DFT results

formula, symmetry, theory, shear modulus [GPa], elastic modulus (E) [GPa]
InMoO4, "P2/c, No. 13", r2SCAN+rVV10, 65, 174
BaAc5Te8, "I-4, No. 82", r2SCAN+rVV10, 24, 62
SrAcRh, "Pmmn, No. 59", r2SCAN, 14, 35
SrSc17B36, "R-3m, No. 166", r2SCAN, 190, 427
Zr15WO32, "P1, No. 1", r2SCAN, 112, 289
SiBr2F2, "C2/c, No. 15", r2SCAN+rVV10, 5, 12
SbTe2F6, "P-1, No. 2", r2SCAN+rVV10, 7, 18
LuBi2O4Cl, P4/mmm, r2SCAN+D4, 45, 115